Q: What does HSE06 give for B on Ga's site next to interstitial H in zinc-blende GaAs in F-43m (charge 0, spin 1/2, about C3v symmetry, nucleus: Ga with 4 As at 2.43 to 2.45 Å, 2.43 Å from the atom with the most spin, mean of 3 alike) (remark: the isotropic part lacks core polarization)?
A: The principal value of A(⁶⁹Ga) closest to zero is -53.7 MHz, the intermediate-magnitude principal value of the ⁶⁹Ga hyperfine tensor is -54.9 MHz and the ⁶⁹Ga A-tensor eigenvalue of largest magnitude is -55.4 MHz.

Q: What does HSE06 give for a pair made of N-site As and Ga-site Ca in wurtzite gallium mononitride (charge 0, spin 1/2, about C3v symmetry, nucleus: Ga with 3 N at 1.91 to 1.95 Å and 1 As at 2.28 Å, 2.28 Å from the atom with the most spin, mean of 3 alike) (remark: the isotropic part lacks core polarization)?
A: The principal value of A(⁶⁹Ga) closest to zero is -46.6 MHz, the intermediate-magnitude principal value of the ⁶⁹Ga hyperfine tensor is -54.0 MHz and the ⁶⁹Ga A-tensor eigenvalue of largest magnitude is -54.5 MHz.

Task: estimate the HSE06 result for F on O's site next to Fe on Ga's site in beta-Ga2O3 in C2/m (charge +1, spin 5/2, on the O site with 3 Ga at a mean 1.91 Å and the Ga site with 6 O at a mean 2.00 Å, about C1 symmetry, nucleus: Ga with 4 O at 1.83 to 1.86 Å, 3.35 Å from the atom with the most spin) (remark: the isotropic part lacks core polarization).
Answer: principal value of A(⁶⁹Ga) closest to zero 5.32 MHz, intermediate-magnitude principal value of the ⁶⁹Ga hyperfine tensor 5.87 MHz and ⁶⁹Ga A-tensor eigenvalue of largest magnitude 8.22 MHz

Q: What does HSE06 give for Ru on Ga's site in zinc-blende GaP in F-43m (charge -1, spin 1, about C3v symmetry, nucleus: Ga with 4 P at 2.37 to 2.38 Å, 3.84 Å from the atom with the most spin, mean of 3 alike) (remark: the ground state is unsure; the isotropic part lacks core polarization)?
A: The principal value of A(⁶⁹Ga) closest to zero is 56.6 MHz, the intermediate-magnitude principal value of the ⁶⁹Ga hyperfine tensor is 57.1 MHz and the ⁶⁹Ga A-tensor eigenvalue of largest magnitude is 63.3 MHz.